{"compound": "rock-salt MgO", "system": "V_O–N_O center, charge 0, spin 1/2, about C2v symmetry, nucleus: Mg with 5 O at 2.02 to 2.10 Å, 3.12 Å from the atom with the most spin, mean of 2 alike", "method": "PBEsol on HSE06 geometries", "remark": "the isotropic part lacks core polarization", "²⁵Mg Fermi contact term a_iso [MHz]": -13.6, "axial component b of the ²⁵Mg hyperfine tensor (A∥ = A_iso + 2b) [MHz]": -1.31}